DFT results

At the DFT-r2SCAN level, La2Cu2Ga in Cmmm, no. 65 shows a theoretical density of 7.00 g/cm³, an E_hull (compound itself excluded from the hull) of 42 meV/atom, a cohesion energy of 4.05 eV/atom and a DOS at EF of 0.66 per eV per atom.
At the r2SCAN+rVV10 level, VIn31P32 in P-43m, no. 215 shows a theoretical density of 4.71 g/cm³, an E_hull (compound itself excluded from the hull) of 23 meV/atom and a cohesion energy of 3.48 eV/atom.
At the r2SCAN+rVV10 level, ordered ZnTe0.2Se0.8 in I-4, no. 82 shows a theoretical density of 5.45 g/cm³, an E_hull (compound itself excluded from the hull) of 10 meV/atom and a cohesion energy of 2.93 eV/atom.
Experimentally, Ga2O3 (R-3c) has a density of 6.44 g/cm³ (corundum, calculated from unit cell). Experimentally, Ga2O3 (C2/m) has a cohesive energy of 4.94 eV per atom (heats of formation). At the DFT-r2SCAN level, corundum-type gallium(III) oxide shows a theoretical density of 6.42 g/cm³, an E_hull (compound itself excluded from the hull) of 16 meV/atom and a cohesion energy of 4.87 eV/atom.
At the DFT-PBEsol level, NiAs-type TiAs in P63/mmc shows a theoretical density of 5.97 g/cm³, an E_hull (compound itself excluded from the hull) of 24 meV/atom and a DOS at EF of 0.84 per eV per atom.
According to DFT-r2SCAN, TiNb5C4 in C2/m, no. 12 has a theoretical density of 7.14 g/cm³, an E_hull (compound itself excluded from the hull) of 44 meV/atom, a cohesion energy of 7.39 eV/atom and a DOS at EF of 0.43 per eV per atom.
At the DFT (LDA) level, diyttrium carbide in R-3m, no. 166 shows a theoretical density of 4.85 g/cm³, an E_hull (compound itself excluded from the hull) of -56 meV/atom and a DOS at EF of 1.05 per eV per atom.
Measurements on KGdW2O8 (C2/c) find a density of 7.3 g/cm³ (monoclinic). At the r2SCAN+U level, monoclinic KGW shows a theoretical density of 7.14 g/cm³ and an E_hull (compound itself excluded from the hull) of -42 meV/atom.
According to DFT-r2SCAN, TaNi6Ga in P4/mmm, no. 123 has a theoretical density of 10.87 g/cm³, an E_hull (compound itself excluded from the hull) of -15 meV/atom, a cohesion energy of 5.18 eV/atom and a DOS at EF of 0.16 per eV per atom.
At the r2SCAN+rVV10 level, Na2Ni(C3H2O3N3)4·6H2O in P-1, no. 2 shows a theoretical density of 2.03 g/cm³, an E_hull (compound itself excluded from the hull) of 39 meV/atom and a cohesion energy of 4.78 eV/atom.
At the DFT-PBEsol level, TiNbC2 in R-3m shows a theoretical density of 6.53 g/cm³, an E_hull (compound itself excluded from the hull) of 5 meV/atom and a DOS at EF of 0.31 per eV per atom.
According to DFT-r2SCAN, NaZr3N4 in Cmmm, no. 65 has a theoretical density of 6.03 g/cm³, an E_hull (compound itself excluded from the hull) of 33 meV/atom, a cohesion energy of 6.32 eV/atom and a DOS at EF of 0.15 per eV per atom.
According to DFT-r2SCAN, ordered Hf0.2Ti0.8N in I4/m, no. 87 has a theoretical density of 7.32 g/cm³, an E_hull (compound itself excluded from the hull) of 24 meV/atom, a cohesion energy of 6.82 eV/atom and a DOS at EF of 0.43 per eV per atom.
At the DFT-r2SCAN level, Pd3Se in Cmcm, no. 63 shows a theoretical density of 9.93 g/cm³, an E_hull (compound itself excluded from the hull) of 20 meV/atom, a cohesion energy of 3.90 eV/atom and a DOS at EF of 0.26 per eV per atom.
According to r2SCAN+rVV10, CaAlBi in P4/nmm, no. 129 has a theoretical density of 5.58 g/cm³, a cohesion energy of 3.11 eV/atom and a DOS at EF of 0.69 per eV per atom.
Experiment gives IrAl (Pm-3m) a density of 13.709 g/cm³ (X-ray). At the DFT-r2SCAN level, B2 IrAl shows a theoretical density of 13.60 g/cm³, a cohesion energy of 6.39 eV/atom and a DOS at EF of 0.184 per eV per atom.
At the DFT-r2SCAN level, LiSc4Se5 in I4/m, no. 87 shows a theoretical density of 4.78 g/cm³, an E_hull (compound itself excluded from the hull) of 3 meV/atom, a cohesion energy of 4.87 eV/atom and a DOS at EF of 0.39 per eV per atom.
According to DFT-r2SCAN, Sr2SiTe2Se2 in P21/m, no. 11 has a theoretical density of 4.72 g/cm³, an E_hull (compound itself excluded from the hull) of 2 meV/atom and a cohesion energy of 3.96 eV/atom.
At the r2SCAN+U level, Ca8La8MnFe8Sn7O48 in P1, no. 1 shows a theoretical density of 5.96 g/cm³ and an E_hull (compound itself excluded from the hull) of 30 meV/atom.
At the r2SCAN+rVV10 level, La2SbCl2 in P-3m1, no. 164 shows a theoretical density of 5.18 g/cm³, an E_hull (compound itself excluded from the hull) of 38 meV/atom, a cohesion energy of 4.90 eV/atom and a DOS at EF of 0.53 per eV per atom.
At the DFT-r2SCAN level, ErCoSi2 in Cmcm, no. 63 shows a theoretical density of 7.45 g/cm³, an E_hull (compound itself excluded from the hull) of 2 meV/atom and a DOS at EF of 0.43 per eV per atom.
According to DFT-r2SCAN, CsCl-type HfRh has a theoretical density of 13.56 g/cm³, an E_hull (compound itself excluded from the hull) of 71 meV/atom, a cohesion energy of 6.78 eV/atom and a DOS at EF of 0.86 per eV per atom.
According to DFT-r2SCAN, CsZnF4 in P4/mmm, no. 123 has a theoretical density of 4.67 g/cm³, an E_hull (compound itself excluded from the hull) of 22 meV/atom, a cohesion energy of 3.30 eV/atom and a DOS at EF of 0.11 per eV per atom.
At the r2SCAN+D4 level, Sb4TeS2 in R-3m shows a theoretical density of 5.70 g/cm³, an E_hull (compound itself excluded from the hull) of 87 meV/atom and a DOS at EF of 0.06 per eV per atom.
According to r2SCAN+rVV10, ordered GaSb0.75As0.25 in I-42m, no. 121 has a theoretical density of 5.56 g/cm³, an E_hull (compound itself excluded from the hull) of 15 meV/atom and a cohesion energy of 3.20 eV/atom.
According to r2SCAN+rVV10, Ca3SnTe4 in R-3m, no. 166 has a theoretical density of 4.82 g/cm³, an E_hull (compound itself excluded from the hull) of 25 meV/atom and a cohesion energy of 3.99 eV/atom.
According to DFT-r2SCAN, Mn3Ge5Br16 in C2/m, no. 12 has a theoretical density of 4.18 g/cm³, an E_hull (compound itself excluded from the hull) of 25 meV/atom and a cohesion energy of 2.91 eV/atom.
At the r2SCANh level, LiZn14Ge16SbO48 in R3, no. 146 (no spin) shows a theoretical density of 6.23 g/cm³.
Experimentally, PdTe (P63/mmc) has a density of 9.18 g/cm³ (kotulskite, nickeline type) and a cohesive energy of 626 kJ/mol (heats of formation). According to r2SCAN+rVV10, kotulskite (palladium monotelluride) in P63/mmc, no. 194 has a theoretical density of 9.04 g/cm³, an E_hull (compound itself excluded from the hull) of 15 meV/atom, a cohesion energy of 3.81 eV/atom and a DOS at EF of 0.52 per eV per atom.
As measured, RhSn2 (CoGe2 type) has a density of 9.39 g/cm³ (low-temperature form). According to DFT-r2SCAN, RhSn2 in I4/mcm, no. 140 has a theoretical density of 9.56 g/cm³, an E_hull (compound itself excluded from the hull) of 51 meV/atom, a cohesion energy of 4.34 eV/atom and a DOS at EF of 0.39 per eV per atom.
At the DFT-r2SCAN level, 6H-perovskite Ba3ZrIr2O9 shows a theoretical density of 8.19 g/cm³, an E_hull (compound itself excluded from the hull) of -33 meV/atom, a cohesion energy of 5.89 eV/atom and a DOS at EF of 0.05 per eV per atom.
According to r2SCANh, Cd15Be8RuO24 in P1, no. 1 has a theoretical density of 6.50 g/cm³ and an E_hull (compound itself excluded from the hull) of 127 meV/atom.